First-principles data

Crystal  Space group  Theory  Mean electron mass [electron masses]
monoclinic SbScSeSTe  Cm, no. 8  HSE06+D3(BJ)  0.71